Task: estimate the DD-PBE0 result for interstitial molecular H2 in amorphous In-Ga-Zn-O with In:Ga:Zn of 1:3:6 (average over sites adjacent to voids) (remark: a learned potential made the glass; not checked against measurements).
Answer: lowest single-step barrier for H2 → M–H + OH (q = 0) 0.52 eV and lowest barrier for an elementary H2 migration step at charge 0 0.96 eV